1. YO(OH) (P21/m): r2SCAN net magnetic moment 0.0 μB/atom